Relaxed structures from a DFT study of Co on Sb's site in BiSbTe3 (P2/m)

They can include metastable forms and reference structures, such as a clean host or a free molecule. Learned potentials proposed many of the starting structures, and made any amorphous part.

A periodic cell (Bi10CoSb9Te30), relaxed in r2SCAN+rVV10:
50
Lattice="-7.5259 8.6777 0.0044 5.0161 4.3389 10.3884 2.5098 8.6777 -10.3928" pbc="T T T"
Sb 1.296 10.867 -8.477
Bi -2.538 13.03 -8.43
Te 0.108 13.038 -6.771
Te 0.071 8.696 -6.733
Te 3.716 10.854 -6.666
Te -3.874 15.216 -6.653
Te -1.178 6.523 -3.777
Te -1.242 15.173 -3.777
Te -5.07 13.046 -3.71
Te 2.244 9.02 -3.37
Te -0.818 10.855 -3.398
Te 2.239 12.653 -3.358
Bi -2.475 8.679 -2.054
Sb -6.266 10.855 -2.073
Bi 5.009 12.967 -2.061
Sb 1.246 6.579 -1.981
Bi -2.467 13.012 -2.027
Sb 1.22 15.094 -2.013
Bi -2.538 17.355 -2.039
Co 1.245 10.84 -1.731
Te 0.148 8.929 -0.202
Te 3.479 10.838 -0.184
Te 0.155 12.747 -0.205
Te -0.003 4.331 -0.029
Te -3.753 6.508 -0.027
Te -3.774 10.835 -0.016
Te -3.747 15.191 0.019
Te 3.751 15.197 -0.023
Te 0.003 17.355 -0.014
Te -0.004 21.67 -0.014
Bi 2.493 4.352 2.003
Sb -1.24 6.484 2.013
Bi -5.016 8.711 2.004
Bi 2.498 8.674 2.016
Sb -1.22 10.852 1.97
Sb 6.319 10.903 1.987
Bi 2.51 13.019 2.003
Sb -1.231 15.222 2.065
Te -2.418 8.642 3.667
Te 5.123 8.634 3.679
Te 1.215 10.845 3.741
Te -2.42 13.004 3.676
Te 1.256 15.199 3.748
Te 1.196 6.478 3.757
Te 3.774 6.483 6.583
Te -3.727 10.825 6.621
Te -0.083 8.649 6.667
Te -0.058 13.039 6.656
Bi 2.521 8.662 8.307
Sb -1.25 10.801 8.359

A periodic cell (Bi10CoSb9Te30, atomic moments summing to 1.9 μB), relaxed in r2SCAN+rVV10:
50
Lattice="-7.5259 8.6777 0.0044 5.0161 4.3389 10.3884 2.5098 8.6777 -10.3928" pbc="T T T"
Te -5.006 17.35 -10.379
Sb 1.29 10.863 -8.459
Bi -2.547 13.078 -8.342
Te 0.097 8.693 -6.706
Te 3.72 10.854 -6.65
Te 0.142 13.059 -6.741
Te -3.774 15.224 -6.563
Te -1.175 6.52 -3.778
Te -1.22 15.188 -3.768
Te -1.13 10.85 -3.658
Te -5.098 13.064 -3.721
Te 2.259 8.981 -3.41
Te 2.258 12.707 -3.414
Bi -2.516 8.684 -2.108
Sb -6.273 10.863 -2.061
Bi -2.511 12.98 -2.075
Sb 1.235 6.583 -1.97
Co 1.063 10.843 -1.985
Bi 4.996 12.971 -2.008
Sb 1.216 15.08 -2.004
Bi -2.519 17.351 -2.022
Te 0.158 8.947 -0.255
Te 0.188 12.722 -0.282
Te 0.005 4.332 -0.022
Te -3.749 6.512 -0.007
Te -3.761 10.84 -0.022
Te -3.757 15.182 0.025
Te 3.763 15.202 -0.01
Te 0.02 17.342 0.013
Te 3.848 10.844 0.083
Sb 6.275 10.892 1.936
Bi 2.501 4.341 2.008
Sb -1.233 6.496 2.013
Bi 2.495 8.662 2.003
Sb -1.232 10.843 1.955
Bi 2.536 13.022 2.023
Bi -5.034 8.68 2.061
Sb -1.233 15.215 2.064
Te 5.117 8.615 3.679
Te -2.385 8.668 3.662
Te 1.214 10.848 3.727
Te -2.414 12.98 3.675
Te 1.213 6.482 3.76
Te 1.231 15.194 3.77
Te 3.777 6.475 6.618
Te -3.728 10.829 6.646
Te -0.072 8.674 6.679
Te -0.101 13.016 6.66
Bi 2.512 8.666 8.339
Sb -1.25 10.785 8.362

A periodic cell (Bi10CoSb9Te30, atomic moments summing to 3.4 μB), relaxed in r2SCAN+rVV10 with forces of up to 0.10 eV/Å left:
50
Lattice="-7.5259 8.6777 0.0044 5.0161 4.3389 10.3884 2.5098 8.6777 -10.3928" pbc="T T T"
Sb 1.274 10.869 -8.423
Bi -2.541 13.083 -8.346
Te 0.099 8.679 -6.701
Te 0.123 13.049 -6.749
Te 3.727 10.855 -6.62
Te -3.778 15.216 -6.57
Te -1.175 6.519 -3.782
Te -1.215 15.198 -3.778
Te -1.115 10.848 -3.671
Te -5.09 13.043 -3.711
Te 2.306 8.873 -3.488
Te 2.306 12.807 -3.48
Bi -2.484 8.696 -2.088
Sb -6.277 10.838 -2.058
Bi -2.474 12.973 -2.065
Sb 1.252 6.551 -2.007
Co 1.053 10.811 -1.988
Bi 4.969 12.979 -2.03
Sb 1.23 15.085 -2.035
Bi -2.545 17.339 -2.04
Te 0.104 8.842 -0.16
Te 0.151 12.822 -0.185
Te 0.009 4.341 -0.015
Te -3.754 6.513 -0.005
Te -7.514 8.681 0.005
Te -3.75 10.842 -0.013
Te -3.756 15.183 0.017
Te 3.766 15.2 -0.004
Te 0.021 17.351 0.005
Te 3.814 10.855 0.056
Sb 6.271 10.873 1.929
Bi 2.501 4.347 2.027
Sb -1.226 6.529 1.98
Bi 2.499 8.66 2.019
Sb -1.218 10.851 1.969
Bi 2.516 13.022 2.046
Sb -1.213 15.193 2.024
Bi -5.052 8.677 2.065
Te 5.122 8.625 3.664
Te -2.389 8.685 3.665
Te -2.407 12.988 3.682
Te 1.215 6.492 3.758
Te 1.221 10.838 3.756
Te 1.223 15.199 3.76
Te 3.781 6.487 6.619
Te -3.742 10.832 6.633
Te -0.083 8.678 6.687
Te -0.088 13.021 6.669
Bi 2.51 8.67 8.339
Sb -1.274 10.808 8.373

A periodic cell (Bi10CoSb9Te30, charge +2, atomic moments summing to 3.2 μB), relaxed in r2SCAN+rVV10 with forces of up to 0.11 eV/Å left:
50
Lattice="-7.5259 8.6777 0.0044 5.0161 4.3389 10.3884 2.5098 8.6777 -10.3928" pbc="T T T"
Sb 1.294 10.862 -8.442
Bi -2.52 13.092 -8.304
Te 0.119 8.712 -6.699
Te 0.145 13.049 -6.723
Te 3.713 10.853 -6.629
Te -3.751 15.234 -6.538
Te -1.167 6.517 -3.802
Te -1.211 15.212 -3.789
Te -1.13 10.863 -3.69
Te -5.094 13.078 -3.733
Te 2.266 9.029 -3.398
Te 2.234 12.676 -3.43
Bi -2.514 8.69 -2.121
Sb -6.297 10.826 -2.112
Bi -2.513 13.002 -2.06
Sb 1.229 15.071 -2.061
Sb 1.226 6.56 -2
Co 0.954 10.789 -1.963
Bi 4.973 12.96 -2
Bi -2.489 17.355 -1.999
Te 0.221 12.718 -0.301
Te 0.137 8.898 -0.222
Te 0.027 4.374 -0.058
Te -3.745 6.507 -0.009
Te 3.761 6.507 0.011
Te -7.511 8.682 0.008
Te -3.744 10.842 -0.032
Te 3.761 15.205 -0.002
Te 0.032 17.354 0.01
Te 3.872 10.86 0.12
Sb 6.291 10.864 1.924
Bi 2.5 4.34 2.017
Sb -1.247 6.494 2.004
Bi 2.486 8.649 2.045
Sb -1.236 10.847 1.95
Bi -5.042 8.687 2.077
Bi 2.548 13.024 2.069
Sb -1.229 15.225 2.089
Te 5.108 8.619 3.701
Te -2.375 8.696 3.652
Te -2.409 12.969 3.674
Te 1.208 6.47 3.764
Te 1.202 10.828 3.755
Te 1.214 15.212 3.796
Te 3.769 6.464 6.596
Te -3.733 10.838 6.639
Te -0.092 13.011 6.62
Te -0.069 8.67 6.659
Bi 2.512 8.662 8.33
Sb -1.258 10.792 8.338

A periodic cell (Bi10CoSb9Te30, charge +2), relaxed in r2SCAN+rVV10:
50
Lattice="-7.5259 8.6777 0.0044 5.0161 4.3389 10.3884 2.5098 8.6777 -10.3928" pbc="T T T"
Sb 1.287 10.854 -8.432
Bi -2.521 13.025 -8.42
Te 0.061 8.713 -6.674
Te 0.121 13.04 -6.742
Te 3.698 10.851 -6.618
Te -3.856 15.199 -6.591
Te -1.163 6.531 -3.781
Te -5.086 13.029 -3.753
Te -1.212 15.195 -3.791
Te 2.255 9.025 -3.386
Te -0.846 10.864 -3.432
Te 2.268 12.702 -3.373
Bi -2.463 8.691 -2.056
Sb -6.269 10.808 -2.1
Bi -2.472 13.019 -2.071
Bi 5.02 12.963 -2.063
Bi -2.521 17.363 -2.056
Sb 1.247 6.541 -2.005
Sb 1.238 15.11 -2
Co 1.245 10.856 -1.798
Te 0.152 8.948 -0.253
Te 3.437 10.867 -0.248
Te 0.151 12.741 -0.242
Te 0.002 4.352 -0.021
Te -3.76 6.505 -0.029
Te 3.763 6.511 0.004
Te -3.773 10.833 -0.017
Te 7.518 13.002 -0.003
Te 3.752 15.2 -0.013
Te 0.001 17.365 0.018
Bi 2.492 4.364 2.029
Sb -1.243 6.476 2.025
Bi -5.03 8.721 2.04
Bi 2.497 8.686 1.983
Sb -1.243 10.846 1.964
Bi 2.498 12.989 2.008
Sb 6.348 10.894 2.084
Sb -1.26 15.229 2.075
Te 1.208 6.511 3.75
Te 5.095 8.633 3.725
Te -2.416 8.663 3.675
Te 1.189 10.825 3.733
Te -2.426 12.99 3.693
Te 1.204 15.171 3.727
Te 3.793 6.492 6.574
Te -3.723 10.84 6.597
Te -0.056 13.018 6.635
Te -0.07 8.656 6.667
Bi 2.541 8.669 8.312
Sb -1.24 10.792 8.349

A periodic cell (Bi10CoSb9Te30, charge -2, atomic moments summing to 1.9 μB), relaxed in r2SCAN+rVV10 with forces of up to 0.27 eV/Å left:
50
Lattice="-7.5259 8.6777 0.0044 5.0161 4.3389 10.3884 2.5098 8.6777 -10.3928" pbc="T T T"
Sb 1.263 10.898 -8.425
Bi -2.543 13.074 -8.359
Te 0.116 13.046 -6.769
Te 0.084 8.653 -6.724
Te 3.732 10.865 -6.629
Te -3.845 15.214 -6.636
Te -1.176 6.537 -3.761
Te -1.216 15.165 -3.776
Te -5.083 13.05 -3.687
Te -1.047 10.836 -3.584
Te 2.303 8.873 -3.465
Te 2.299 12.799 -3.468
Bi -2.468 8.718 -2.061
Bi -2.45 12.957 -2.054
Bi 4.96 12.991 -2.055
Sb 1.29 6.573 -2.012
Co 1.209 10.832 -1.957
Sb -6.273 10.852 -2.03
Sb 1.244 15.077 -2.033
Bi -2.558 17.324 -2.043
Te 0.079 8.815 -0.098
Te 0.118 12.821 -0.136
Te -0.006 4.322 0.012
Te -3.759 6.508 0.006
Te -3.766 10.847 -0.007
Te 3.702 10.841 -0.034
Te -3.75 15.182 0.03
Te 3.765 15.194 0.001
Te 0.01 17.357 0.007
Sb -1.208 6.581 1.923
Sb -1.202 10.852 1.945
Sb 6.225 10.86 1.89
Bi 2.501 4.356 2.033
Bi -5.061 8.682 2.044
Bi 2.521 8.664 2.014
Bi 2.514 13.025 2.029
Sb -1.18 15.159 1.982
Te 5.147 8.628 3.634
Te 1.199 6.5 3.746
Te -2.403 8.662 3.653
Te 1.214 10.847 3.747
Te -2.398 13.011 3.667
Te 1.234 15.191 3.759
Te 3.778 6.495 6.62
Te -3.743 10.821 6.64
Te -0.089 8.664 6.702
Te -0.091 13.031 6.705
Bi 2.516 8.68 8.345
Sb -1.28 10.812 8.405
Te -2.508 13.01 10.385

A periodic cell (Bi10CoSb9Te30, charge -1, atomic moments summing to 1.1 μB), relaxed in r2SCAN+rVV10 with forces of up to 0.12 eV/Å left:
50
Lattice="-7.5259 8.6777 0.0044 5.0161 4.3389 10.3884 2.5098 8.6777 -10.3928" pbc="T T T"
Sb 1.292 10.86 -8.478
Bi -2.551 13.069 -8.374
Te 0.131 13.048 -6.774
Te 0.095 8.67 -6.741
Te 3.734 10.853 -6.664
Te -3.817 15.217 -6.622
Te -1.161 6.521 -3.776
Te -1.224 15.168 -3.778
Te -5.084 13.057 -3.722
Te -1.089 10.843 -3.646
Te 2.265 8.99 -3.388
Te 2.249 12.677 -3.372
Bi -2.483 8.701 -2.107
Sb -6.268 10.863 -2.067
Bi -2.476 12.956 -2.075
Sb 1.268 6.59 -1.975
Bi 4.982 12.968 -2.042
Sb 1.216 15.067 -2.016
Bi -2.53 17.336 -2.035
Co 1.173 10.825 -1.841
Te 0.185 12.73 -0.257
Te 0.152 8.919 -0.216
Te 0.01 4.324 -0.025
Te -3.745 6.501 -0.01
Te -3.76 10.835 -0.022
Te 3.76 10.834 0.003
Te -3.736 15.186 0.026
Te 3.766 15.191 -0.024
Te 0.023 17.333 0.001
Sb -1.207 10.84 1.946
Sb 6.251 10.878 1.891
Bi 2.507 4.339 2
Sb -1.231 6.495 1.989
Bi 2.493 8.647 1.996
Bi -5.043 8.676 2.031
Bi 2.523 13.023 2.009
Sb -1.206 15.215 2.062
Te -2.395 8.649 3.648
Te 1.211 6.471 3.75
Te 5.126 8.622 3.66
Te 1.229 10.843 3.728
Te -2.405 12.987 3.666
Te 1.261 15.196 3.776
Te 3.774 6.477 6.605
Te -3.729 10.819 6.63
Te -0.068 8.663 6.67
Te -0.091 13.018 6.662
Bi 2.519 8.667 8.326
Sb -1.254 10.785 8.357
Te -2.502 13.003 10.383

A periodic cell (Bi10CoSb9Te30, charge -1, atomic moments summing to 2.7 μB), relaxed in r2SCAN+rVV10:
50
Lattice="-7.5259 8.6777 0.0044 5.0161 4.3389 10.3884 2.5098 8.6777 -10.3928" pbc="T T T"
Sb 1.267 10.888 -8.422
Bi -2.538 13.061 -8.355
Te 0.117 13.045 -6.756
Te 0.095 8.671 -6.714
Te 3.72 10.855 -6.632
Te -3.828 15.212 -6.62
Te -1.186 6.521 -3.765
Te -1.211 15.174 -3.762
Te -5.088 13.049 -3.687
Te -1.079 10.841 -3.602
Te 2.317 8.853 -3.486
Te 2.322 12.83 -3.476
Bi -2.477 8.691 -2.05
Sb 1.255 6.559 -2
Co 1.157 10.844 -2.025
Sb -6.276 10.85 -2.029
Bi -2.469 12.977 -2.041
Bi 4.989 12.988 -2.034
Sb 1.233 15.101 -2.016
Bi -2.535 17.345 -2.029
Te 0.072 8.803 -0.104
Te 0.115 12.844 -0.128
Te -0.002 4.331 -0.009
Te -3.756 6.509 -0.003
Te -3.764 10.842 -0.012
Te 3.735 10.844 -0.018
Te -3.758 15.18 0.017
Te 3.765 15.2 -0.004
Te 0.016 17.349 0.003
Sb -1.212 10.843 1.95
Sb 6.25 10.872 1.921
Bi 2.5 4.347 2.028
Sb -1.211 6.552 1.952
Bi -5.045 8.683 2.048
Bi 2.515 8.673 2.014
Bi 2.517 13.023 2.023
Sb -1.208 15.169 1.976
Te 5.139 8.629 3.642
Te 1.212 6.504 3.743
Te -2.398 8.665 3.661
Te 1.216 10.849 3.746
Te -2.402 12.994 3.662
Te 1.216 15.182 3.746
Te 3.786 6.49 6.621
Te -3.733 10.835 6.638
Te -0.091 8.665 6.7
Te -0.084 13.028 6.696
Bi 2.511 8.665 8.341
Sb -1.268 10.82 8.391
Te -2.501 13.011 10.381

A periodic cell (Bi10CoSb9Te30, charge +1, atomic moments summing to 2.6 μB), relaxed in r2SCAN+rVV10:
50
Lattice="-7.5259 8.6777 0.0044 5.0161 4.3389 10.3884 2.5098 8.6777 -10.3928" pbc="T T T"
Sb 1.282 10.853 -8.446
Bi -2.533 13.09 -8.339
Te 0.1 8.69 -6.704
Te 0.145 13.065 -6.742
Te 3.723 10.853 -6.643
Te -3.768 15.23 -6.556
Te -1.169 6.518 -3.79
Te -1.227 15.209 -3.779
Te -1.133 10.857 -3.685
Te -5.097 13.053 -3.732
Te 2.264 8.998 -3.419
Te 2.251 12.689 -3.425
Bi -2.507 8.698 -2.124
Sb -6.281 10.839 -2.086
Bi -2.502 12.973 -2.088
Sb 1.237 6.553 -1.997
Bi 4.979 12.962 -2.009
Sb 1.224 15.087 -2.036
Bi -2.528 17.348 -2.02
Co 1.043 10.814 -1.918
Te 0.197 12.737 -0.286
Te 0.155 8.92 -0.241
Te 0.014 4.353 -0.034
Te -3.748 6.514 -0.01
Te -7.516 8.678 0.008
Te -3.753 10.842 -0.026
Te -3.753 15.187 0.022
Te 3.761 15.202 -0.01
Te 0.029 17.338 0.001
Te 3.85 10.855 0.099
Sb 6.28 10.887 1.94
Bi 2.499 4.343 2.009
Sb -1.227 6.499 1.999
Bi 2.5 8.651 2.023
Sb -1.234 10.851 1.987
Bi 2.529 13.012 2.042
Bi -5.036 8.688 2.065
Sb -1.228 15.227 2.084
Te 5.113 8.623 3.702
Te -2.383 8.685 3.665
Te 1.215 10.835 3.75
Te -2.416 12.975 3.688
Te 1.213 6.475 3.768
Te 1.23 15.204 3.78
Te 3.768 6.473 6.613
Te -3.736 10.831 6.637
Te -0.097 13.012 6.639
Te -0.074 8.678 6.671
Bi 2.51 8.671 8.335
Sb -1.262 10.79 8.352

A periodic cell (Bi10CoSb9Te30, charge +1, atomic moments summing to 4 μB), relaxed in r2SCAN+rVV10 with forces of up to 0.11 eV/Å left:
50
Lattice="-7.5259 8.6777 0.0044 5.0161 4.3389 10.3884 2.5098 8.6777 -10.3928" pbc="T T T"
Sb 1.269 10.882 -8.417
Bi -2.537 13.087 -8.321
Te 0.111 8.687 -6.692
Te 0.128 13.063 -6.749
Te 3.713 10.85 -6.612
Te -3.79 15.218 -6.559
Te -1.181 6.522 -3.796
Te -1.204 15.193 -3.781
Te -1.135 10.86 -3.69
Te -5.087 13.047 -3.697
Te 2.3 8.905 -3.485
Te 2.323 12.803 -3.507
Bi -2.487 8.7 -2.066
Sb -6.292 10.819 -2.072
Sb 1.241 15.064 -2.063
Sb 1.23 6.545 -2.017
Co 0.982 10.813 -2.048
Bi -2.486 12.982 -2.027
Bi 4.973 12.983 -2.024
Bi -2.53 17.342 -2.033
Te 0.113 8.851 -0.155
Te 0.17 12.789 -0.2
Te 0.009 4.35 -0.028
Te -3.75 6.514 -0.008
Te 3.762 6.502 0.013
Te -7.508 8.665 0.008
Te -3.746 10.844 -0.013
Te 3.762 15.2 0.006
Te 0.026 17.361 0.004
Te 3.828 10.854 0.065
Sb 6.265 10.861 1.912
Bi 2.499 4.357 2.033
Sb -1.228 6.543 1.977
Bi 2.497 8.662 2.046
Sb -1.214 10.846 1.956
Sb -1.208 15.195 2.031
Bi -5.055 8.674 2.082
Bi 2.534 13.02 2.06
Te 5.129 8.615 3.668
Te -2.382 8.692 3.663
Te -2.398 12.99 3.67
Te 1.217 6.496 3.764
Te 1.211 10.83 3.771
Te 1.217 15.201 3.767
Te 3.786 6.483 6.606
Te -3.732 10.836 6.638
Te -0.083 8.661 6.679
Te -0.081 13.018 6.669
Bi 2.512 8.667 8.329
Sb -1.269 10.799 8.373

A periodic cell (Bi10CoSb9Te30, charge +1, atomic moments summing to 0.7 μB), relaxed in r2SCAN+rVV10:
50
Lattice="-7.5259 8.6777 0.0044 5.0161 4.3389 10.3884 2.5098 8.6777 -10.3928" pbc="T T T"
Sb 1.294 10.866 -8.455
Bi -2.529 13.028 -8.426
Te 0.115 13.038 -6.758
Te 0.063 8.706 -6.706
Te 3.71 10.852 -6.645
Te -3.867 15.208 -6.63
Te -1.169 6.527 -3.778
Te -1.225 15.181 -3.784
Te -5.075 13.037 -3.728
Te 2.248 9.021 -3.372
Te -0.829 10.856 -3.416
Te 2.252 12.674 -3.367
Bi -2.47 8.684 -2.052
Sb -6.263 10.834 -2.087
Bi 5.013 12.962 -2.059
Sb 1.248 6.563 -1.988
Bi -2.468 13.013 -2.047
Sb 1.231 15.102 -2.005
Bi -2.525 17.355 -2.048
Co 1.243 10.849 -1.762
Te 0.155 8.936 -0.228
Te 3.462 10.846 -0.209
Te 0.153 12.74 -0.222
Te -0.001 4.335 -0.023
Te -3.756 6.504 -0.027
Te -3.774 10.835 -0.016
Te -3.754 15.187 0.016
Te 3.754 15.196 -0.019
Te 0.003 17.361 0.001
Te -0.006 21.673 -0.005
Bi 2.491 4.356 2.014
Sb -1.24 6.48 2.019
Bi -5.024 8.717 2.02
Bi 2.497 8.674 2.001
Sb -1.23 10.852 1.971
Sb 6.327 10.905 2.029
Bi 2.504 13.006 2.003
Sb -1.244 15.229 2.071
Te -2.418 8.649 3.669
Te 5.108 8.635 3.703
Te 1.205 10.834 3.735
Te -2.421 12.996 3.684
Te 1.229 15.185 3.737
Te 1.201 6.491 3.754
Te 3.784 6.485 6.579
Te -3.725 10.83 6.609
Te -0.056 13.027 6.645
Te -0.079 8.648 6.667
Bi 2.531 8.666 8.308
Sb -1.246 10.796 8.357

A periodic cell (Bi10CoSb9Te30, charge -1, atomic moments summing to 2.7 μB), relaxed in r2SCAN+rVV10:
50
Lattice="-7.5259 8.6777 0.0044 5.0161 4.3389 10.3884 2.5098 8.6777 -10.3928" pbc="T T T"
Sb 1.271 10.878 -8.413
Bi -2.538 13.065 -8.332
Te 0.127 13.046 -6.752
Te 0.096 8.663 -6.704
Te 3.727 10.853 -6.625
Te -3.796 15.209 -6.583
Te -1.184 6.514 -3.759
Te -1.211 15.174 -3.751
Te -5.088 13.043 -3.684
Te -1.123 10.829 -3.631
Te 2.311 8.857 -3.465
Te 2.324 12.82 -3.471
Bi -2.491 8.679 -2.053
Co 1.101 10.85 -2.077
Sb 1.251 6.555 -1.989
Sb -6.28 10.842 -2.029
Bi -2.476 12.967 -2.032
Bi 4.988 12.979 -2.015
Sb 1.228 15.088 -2.003
Bi -2.536 17.335 -2.017
Te 0.078 8.808 -0.122
Te 0.132 12.812 -0.142
Te 0.001 4.321 -0.004
Te -3.756 6.503 0.007
Te -7.512 8.662 0.003
Te -3.763 10.829 -0.006
Te 3.792 10.839 0.036
Te -3.762 15.172 0.027
Te 3.767 15.194 0.01
Te 0.022 17.341 0.016
Sb -1.209 10.838 1.947
Sb 6.256 10.869 1.927
Bi 2.501 4.337 2.032
Sb -1.211 6.549 1.953
Bi 2.503 8.661 2.022
Bi 2.516 13.021 2.034
Sb -1.211 15.166 1.991
Bi -5.043 8.669 2.069
Te 5.135 8.613 3.644
Te -2.39 8.66 3.665
Te 1.22 10.845 3.75
Te -2.403 12.983 3.665
Te 1.215 6.491 3.75
Te 1.213 15.181 3.753
Te 3.781 6.48 6.631
Te -0.09 8.654 6.712
Te -3.736 10.82 6.653
Te -0.092 13.015 6.696
Bi 2.508 8.658 8.353
Sb -1.271 10.812 8.4

A periodic cell (Bi10CoSb9Te30, charge -1, atomic moments summing to 2.7 μB), relaxed in r2SCAN+rVV10:
50
Lattice="-7.5259 8.6777 0.0044 5.0161 4.3389 10.3884 2.5098 8.6777 -10.3928" pbc="T T T"
Sb 1.266 10.872 -8.437
Bi -2.554 13.051 -8.371
Te 0.119 13.054 -6.778
Te 0.078 8.68 -6.716
Te 3.712 10.852 -6.645
Te -3.839 15.201 -6.634
Te -1.202 6.525 -3.777
Te -1.218 15.173 -3.763
Te -5.101 13.048 -3.698
Te -1.097 10.84 -3.617
Te 2.338 8.804 -3.545
Te 2.297 12.791 -3.447
Co 1.163 10.747 -2.101
Bi -2.492 12.971 -2.05
Sb 1.243 6.539 -2.025
Bi -2.48 8.681 -2.046
Sb -6.294 10.826 -2.024
Bi 4.986 12.976 -2.039
Sb 1.216 15.095 -2.009
Bi -2.546 17.337 -2.041
Te 0.092 8.859 -0.152
Te -0.008 4.334 -0.018
Te -3.768 6.504 -0.014
Te 3.754 6.505 0.004
Te -3.779 10.842 -0.017
Te 3.71 10.84 -0.034
Te 0.04 12.946 -0.049
Te 3.756 15.194 -0.011
Te -0.001 17.351 0
Sb -1.22 10.827 1.941
Sb 6.219 10.849 1.945
Sb -1.21 15.129 1.927
Bi 2.497 4.342 2.021
Sb -1.219 6.541 1.955
Bi -5.057 8.673 2.034
Bi 2.513 8.676 2.022
Bi 2.502 13.019 2.022
Te 5.11 8.656 3.643
Te -2.413 12.988 3.648
Te 1.206 6.494 3.738
Te -2.413 8.659 3.654
Te 1.199 10.851 3.745
Te 1.204 15.184 3.727
Te 3.773 6.489 6.611
Te -3.744 10.824 6.629
Te -0.098 8.656 6.694
Te -0.091 13.023 6.687
Bi 2.503 8.658 8.333
Sb -1.275 10.816 8.378
Te -2.504 13.013 10.366

A periodic cell (Bi10CoSb9Te30, charge -2, atomic moments summing to 1.9 μB), relaxed in r2SCAN+rVV10 with forces of up to 0.22 eV/Å left:
50
Lattice="-7.5259 8.6777 0.0044 5.0161 4.3389 10.3884 2.5098 8.6777 -10.3928" pbc="T T T"
Sb 1.271 10.892 -8.447
Bi -2.55 13.075 -8.367
Te 0.129 13.065 -6.783
Te 0.093 8.683 -6.723
Te 3.733 10.866 -6.639
Te -3.825 15.22 -6.639
Te -1.184 6.548 -3.775
Te -1.205 15.169 -3.782
Te -5.081 13.057 -3.706
Te -1.066 10.836 -3.616
Te 2.335 8.841 -3.54
Te 2.289 12.759 -3.44
Sb 1.296 6.562 -2.058
Bi -2.461 8.713 -2.064
Co 1.179 10.754 -2.071
Bi -2.457 12.955 -2.068
Bi 4.967 12.993 -2.058
Bi -2.553 17.327 -2.066
Sb -6.284 10.833 -2.026
Sb 1.248 15.078 -2.044
Te 0.106 8.88 -0.147
Te 0.075 12.939 -0.056
Te 0.004 4.336 -0.013
Te -3.749 6.517 -0.009
Te -7.504 8.688 -0.025
Te -3.764 10.856 -0.023
Te 3.728 10.853 -0.028
Te -3.75 15.197 0.012
Te 3.778 15.201 -0.015
Te 0.007 17.372 0.003
Sb -1.204 6.565 1.917
Sb -1.198 10.83 1.915
Sb 6.208 10.834 1.899
Sb -1.175 15.117 1.92
Bi 2.513 4.356 2.026
Bi -5.06 8.68 2.032
Bi 2.52 8.67 2.014
Bi 2.528 13.035 2.032
Te -2.393 8.666 3.637
Te 5.131 8.661 3.626
Te -2.396 13.015 3.647
Te 1.212 6.503 3.738
Te 1.213 10.86 3.732
Te 1.229 15.195 3.743
Te 3.777 6.503 6.608
Te -3.742 10.833 6.625
Te -0.078 8.664 6.689
Te -0.078 13.036 6.696
Bi 2.527 8.68 8.336
Sb -1.277 10.813 8.384

A periodic cell (Bi20CoSb19Te60), relaxed in r2SCAN+rVV10:
100
Lattice="10.0357 4.3389 -10.3972 -2.5098 13.0166 10.3928 12.5419 4.3389 10.384" pbc="T T T"
Te 7.6 4.335 -6.703
Te 11.217 6.503 -6.635
Te 13.853 6.514 -3.746
Te 6.723 6.507 -3.381
Te 9.784 4.693 -3.331
Te 9.787 8.323 -3.323
Bi 5.068 4.361 -1.994
Sb 16.293 6.503 -2
Bi 12.53 8.653 -2.001
Sb 8.766 10.772 -1.965
Co 8.766 6.508 -1.698
Te 7.674 4.589 -0.173
Te 10.981 6.51 -0.183
Te 7.682 8.415 -0.177
Te 3.776 2.17 0.005
Te 3.76 6.508 0.028
Te 15.05 8.674 0.005
Te 11.299 10.858 0.027
Te 7.529 13.013 0.015
Sb 13.838 15.18 1.95
Bi 2.488 4.328 2.032
Bi 10.028 4.348 2.028
Sb 6.297 6.51 1.989
Bi 10.028 8.677 2.026
Bi 17.571 8.692 1.999
Sb 21.338 10.849 1.997
Sb 13.823 10.861 1.995
Bi 10.032 13.033 2.041
Bi 17.565 13.017 2.028
Sb 6.307 15.204 1.96
Bi 10.012 17.369 2.011
Sb 13.835 6.513 2.052
Bi 2.48 8.661 2.054
Sb 6.281 10.866 2.055
Te 5.093 4.342 3.684
Te 16.221 6.507 3.726
Te 5.094 8.674 3.695
Te 12.612 8.684 3.696
Te 5.089 12.991 3.667
Te 12.624 13.039 3.69
Te 20.145 13.01 3.7
Te 16.241 15.187 3.746
Te 12.63 17.397 3.665
Te 1.17 6.476 3.783
Te 8.717 6.515 3.763
Te 16.273 10.846 3.753
Te 8.722 10.856 3.767
Te 8.7 15.224 3.761
Te 3.803 6.487 6.635
Te 11.365 6.508 6.631
Te 3.835 10.842 6.637
Te 11.367 10.855 6.631
Te 3.842 15.205 6.65
Te 11.338 15.205 6.626
Te 18.898 15.156 6.645
Te 7.454 4.332 6.701
Te -0.063 8.626 6.705
Te 7.457 8.678 6.705
Te 15.011 8.697 6.697
Te 15.011 12.991 6.696
Te 7.467 13.057 6.699
Te 14.991 17.347 6.702
Bi 10.049 4.337 8.348
Bi 10.051 8.688 8.347
Bi 10.042 13.034 8.348
Sb 6.246 6.497 8.389
Sb 13.809 6.524 8.38
Bi 2.514 8.669 8.352
Sb -1.256 10.816 8.401
Sb 6.27 10.877 8.388
Sb 13.8 10.85 8.391
Bi 2.527 13.023 8.358
Bi 17.611 12.993 8.38
Sb 13.786 15.176 8.391
Sb 6.258 15.263 8.423
Bi 17.582 17.34 8.358
Bi 10.013 17.385 8.374
Te 8.781 6.509 10.381
Te 5.026 8.685 10.398
Te 12.543 8.674 10.39
Te 1.261 10.848 10.393
Te 8.787 10.853 10.386
Te -2.505 13.011 10.392
Te 5.02 13.025 10.398
Te 12.543 13.016 10.4
Te 8.787 15.191 10.403
Te 16.301 15.17 10.403
Te 12.535 17.352 10.391
Te 16.308 19.518 10.375
Sb 11.297 10.834 12.396
Bi 7.52 13.012 12.416
Sb 3.774 15.169 12.429
Sb 11.3 15.175 12.384
Bi 15.025 17.321 12.363
Te 10.1 13.015 14.086
Te 6.211 15.192 14.149
Te 13.729 15.195 14.15
Te 10.098 17.36 14.089
Te 8.853 15.166 17.029
Te 12.478 17.348 17.092
